First-principles data

According to DFT-r2SCAN, the (11-21)[1-100] symmetric tilt grain boundary in hcp Ru has a largest interstitial site radius, taken to the nearest atomic centre rather than the atom's surface of 1.89 angstrom.
At the DFT-r2SCAN level, the Σ3 asymmetric [1$\bar{1}$0] tilt GB with boundary planes (110) and (114) in CsCl-type NiAl shows a largest interstitial site radius, taken to the nearest atomic centre rather than the atom's surface of 1.99 angstrom.
According to DFT-r2SCAN, the Σ9 (111)/(-1-15)[1-10] asymmetric tilt grain boundary in fcc Cu (remark: a lower structure may exist; may depend on the cell's size) has a largest interstitial site radius, taken to the nearest atomic centre rather than the atom's surface of 1.91 angstrom.
At the DFT-r2SCAN level, the Σ51 (551)[1-10] symmetric tilt grain boundary in CsCl-type RuAl (remark: may depend on the cell's size) shows a largest interstitial site radius, taken to the nearest atomic centre rather than the atom's surface of 2.20 angstrom.
At the DFT-r2SCAN level, the (21-31) twin boundary in AlB2-type TiB2 shows a largest interstitial site radius, taken to the nearest atomic centre rather than the atom's surface of 1.96 angstrom.
At the DFT-r2SCAN level, the Σ9 (110) twist grain boundary in fcc Ir shows a largest interstitial site radius, taken to the nearest atomic centre rather than the atom's surface of 2.17 angstrom.
At the DFT-r2SCAN level, the asymmetric 50.1° grain boundary (2 -3 0)/(-2 8 -7) (Σ39) in fluorite NiSi2 (remark: a lower structure may exist; may depend on the cell's size) shows a largest-hole radius (distance to nearest atomic nucleus) of 2.54 angstrom.
According to DFT-r2SCAN, the Σ3 (441)/(225)[1-10] asymmetric tilt grain boundary in CsCl-type IrAl has a largest interstitial site radius, taken to the nearest atomic centre rather than the atom's surface of 2.16 angstrom.
According to DFT-r2SCAN, the asymmetric 43.2° grain boundary (5 -8 4)/(-10 -2 1) (Σ35) in fcc Rh has a largest-hole radius (distance to nearest atomic nucleus) of 2.11 angstrom.
According to DFT-r2SCAN, the Σ25 (534)[11-2] symmetric tilt grain boundary in bcc W has a largest interstitial site radius, taken to the nearest atomic centre rather than the atom's surface of 2.12 angstrom.
At the DFT-r2SCAN level, Σ3 (55$\bar{7}$)/($\bar{1}$$\bar{1}$3)[1$\bar{1}$0] ATGB in fcc Ag (remark: may depend on the cell's size) shows a largest interstitial site radius, taken to the nearest atomic centre rather than the atom's surface of 2.21 angstrom.
At the DFT-r2SCAN level, the 96° (1 1 $\bar{3}$)/($\bar{1}$ 2 0) asymmetric grain boundary in C54-TiSi$_{2}$ (cell axes named in order of increasing length, a, b, c) (remark: a lower structure may exist) shows a largest-hole radius (distance to nearest atomic nucleus) of 2.20 angstrom.
At the DFT-r2SCAN level, the intrinsic stacking fault on (1 1 1) with displacement vector 1/6[1 1 -2] in fcc Al shows a largest-hole radius (distance to nearest atomic nucleus) of 2.00 angstrom.
According to DFT-r2SCAN, the Al-rich antiphase boundary on (1 0 0) with displacement vector 1/2[1 -1 1] in CsCl-type OsAl has a largest-hole radius (distance to nearest atomic nucleus) of 1.70 angstrom.
According to DFT-r2SCAN, the intrinsic stacking fault on (1 1 1) with displacement vector 1/6[1 1 -2] in fcc Au has a largest-hole radius (distance to nearest atomic nucleus) of 2.07 angstrom.
At the DFT-r2SCAN level, the (-101) twin boundary in β-Ga2O3 shows a largest interstitial site radius, taken to the nearest atomic centre rather than the atom's surface of 2.20 angstrom.
At the DFT-r2SCAN level, the (33$\bar{6}$2) TB in WC-type MoP shows a largest interstitial site radius, taken to the nearest atomic centre rather than the atom's surface of 2.17 angstrom.
At the DFT-r2SCAN level, the antiphase boundary on (3 1 0) with displacement vector 1/2[1 -1 1] in CsCl-type RhAl shows a largest-hole radius (distance to nearest atomic nucleus) of 1.80 angstrom.
At the DFT-r2SCAN level, the Σ53 (6-41)[11-2] symmetric tilt grain boundary in bcc Mo shows a largest interstitial site radius, taken to the nearest atomic centre rather than the atom's surface of 2.22 angstrom.
According to DFT-r2SCAN, the Σ13 (320)[001] symmetric tilt grain boundary in diamond-cubic C has a largest interstitial site radius, taken to the nearest atomic centre rather than the atom's surface of 1.69 angstrom.
At the DFT-r2SCAN level, the Σ33 (554)[1-10] symmetric tilt grain boundary in bcc Ta shows a largest interstitial site radius, taken to the nearest atomic centre rather than the atom's surface of 2.13 angstrom.
According to DFT-r2SCAN, the a fault with a vector of about [0 -0.5 0.33], which began as the Mo-rich antiphase boundary on (0 0 1) with displacement vector 1/3[0 0 1] in C11b MoSi2 (remark: it slid to another displacement vector as it relaxed) has a largest-hole radius (distance to nearest atomic nucleus) of 2.02 angstrom.
At the DFT-r2SCAN level, the Σ99 (557)[1-10] symmetric tilt grain boundary in diamond-cubic Ge (remark: a lower structure may exist; may depend on the cell's size) shows a largest interstitial site radius, taken to the nearest atomic centre rather than the atom's surface of 3.00 angstrom.
At the DFT-r2SCAN level, the Σ43 (335)[1-10] symmetric tilt grain boundary in rock-salt TaC shows a largest interstitial site radius, taken to the nearest atomic centre rather than the atom's surface of 2.00 angstrom.